Calculated properties

1. gaseous InMe(Me-amd), name: (N,N'-dimethylacetamidinato)(methyl)indium: G0W0@ωB97X-D3(BJ)//ωB97X-D3(BJ) (remark: not checked against measurements) binding energy of occupied level 1 (counted from the highest, with levels of like energy grouped) 6.7 eV, binding energy of occupied level 2 (counted from the highest, with levels of like energy grouped) 7.9 eV, binding energy of occupied level 3 (counted from the highest, with levels of like energy grouped) 9.0 eV, binding energy of occupied level 4 (counted from the highest, with levels of like energy grouped) 9.5 eV, binding energy of occupied level 5 (counted from the highest, with levels of like energy grouped) 10.4 eV, binding energy of occupied level 6 (counted from the highest, with levels of like energy grouped) 11.5 eV
2. gaseous SH(NEtMe), name: (ethylmethylamido)hydridosulfur: G0W0@ωB97X-D3(BJ)//ωB97X-D3(BJ) binding energy of occupied level 1 (counted from the highest, with levels of like energy grouped) 9.3 eV, binding energy of occupied level 2 (counted from the highest, with levels of like energy grouped) 9.4 eV, binding energy of occupied level 3 (counted from the highest, with levels of like energy grouped) 12.0 eV, binding energy of occupied level 4 (counted from the highest, with levels of like energy grouped) 12.9 eV, binding energy of occupied level 5 (counted from the highest, with levels of like energy grouped) 13.5 eV, binding energy of occupied level 6 (counted from the highest, with levels of like energy grouped) 14.3 eV
3. gaseous InCl2(OH2), name: aquadichloroindium: G0W0@ωB97X-D3(BJ)//ωB97X-D3(BJ) (remark: not checked against measurements) binding energy of occupied level 1 (counted from the highest, with levels of like energy grouped) 8.7 eV, binding energy of occupied level 2 (counted from the highest, with levels of like energy grouped) 11.2 eV, binding energy of occupied level 3 (counted from the highest, with levels of like energy grouped) 11.4 eV, binding energy of occupied level 4 (counted from the highest, with levels of like energy grouped) 11.7 eV, binding energy of occupied level 5 (counted from the highest, with levels of like energy grouped) 11.8 eV, binding energy of occupied level 6 (counted from the highest, with levels of like energy grouped) 12.4 eV
4. gaseous HfCp2Me, name: bis(cyclopentadienyl)(methyl)hafnium: G0W0@ωB97X-D3(BJ)//ωB97X-D3(BJ) (remark: not checked against measurements) binding energy of occupied level 1 (counted from the highest, with levels of like energy grouped) 5.5 eV, binding energy of occupied level 2 (counted from the highest, with levels of like energy grouped) 8.7 eV, binding energy of occupied level 3 (counted from the highest, with levels of like energy grouped) 8.9 eV, binding energy of occupied level 4 (counted from the highest, with levels of like energy grouped) 9.3 eV, binding energy of occupied level 5 (counted from the highest, with levels of like energy grouped) 9.4 eV, binding energy of occupied level 6 (counted from the highest, with levels of like energy grouped) 12.6 eV
5. gaseous Co(SiCl3)(CO)4, name: tetracarbonyl(trichlorosilyl)cobalt: G0W0@ωB97X-D3(BJ)//ωB97X-D3(BJ) (remark: not checked against measurements) binding energy of occupied level 1 (counted from the highest, with levels of like energy grouped) 9.1 eV, binding energy of occupied level 2 (counted from the highest, with levels of like energy grouped) 10.3 eV, binding energy of occupied level 3 (counted from the highest, with levels of like energy grouped) 11.0 eV, binding energy of occupied level 4 (counted from the highest, with levels of like energy grouped) 11.2 eV, binding energy of occupied level 5 (counted from the highest, with levels of like energy grouped) 11.6 eV, binding energy of occupied level 6 (counted from the highest, with levels of like energy grouped) 12.6 eV
6. gaseous GeF2(NH2)2, name: diaminodifluorogermane: G0W0@ωB97X-D3(BJ)//ωB97X-D3(BJ) binding energy of occupied level 1 (counted from the highest, with levels of like energy grouped) 11.1 eV, binding energy of occupied level 2 (counted from the highest, with levels of like energy grouped) 11.3 eV, binding energy of occupied level 3 (counted from the highest, with levels of like energy grouped) 14.0 eV, binding energy of occupied level 4 (counted from the highest, with levels of like energy grouped) 14.6 eV, binding energy of occupied level 5 (counted from the highest, with levels of like energy grouped) 14.9 eV, binding energy of occupied level 6 (counted from the highest, with levels of like energy grouped) 15.8 eV
7. gaseous Ru(C2H4), name: (ethylene)ruthenium: G0W0@ωB97X-D3(BJ)//ωB97X-D3(BJ) (remark: not checked against measurements) binding energy of occupied level 1 (counted from the highest, with levels of like energy grouped) 6.7 eV, binding energy of occupied level 2 (counted from the highest, with levels of like energy grouped) 6.8 eV, binding energy of occupied level 3 (counted from the highest, with levels of like energy grouped) 7.3 eV, binding energy of occupied level 4 (counted from the highest, with levels of like energy grouped) 7.7 eV, binding energy of occupied level 5 (counted from the highest, with levels of like energy grouped) 8.1 eV, binding energy of occupied level 6 (counted from the highest, with levels of like energy grouped) 8.3 eV
8. gaseous Rh(OAc)2, name: bis(acetato)rhodium: G0W0@ωB97X-D3(BJ)//ωB97X-D3(BJ) (remark: not checked against measurements) binding energy of occupied level 1 (counted from the highest, with levels of like energy grouped) 9.1 eV, binding energy of occupied level 2 (counted from the highest, with levels of like energy grouped) 9.5 eV, binding energy of occupied level 3 (counted from the highest, with levels of like energy grouped) 9.9 eV, binding energy of occupied level 4 (counted from the highest, with levels of like energy grouped) 10.3 eV, binding energy of occupied level 5 (counted from the highest, with levels of like energy grouped) 10.9 eV, binding energy of occupied level 6 (counted from the highest, with levels of like energy grouped) 11.5 eV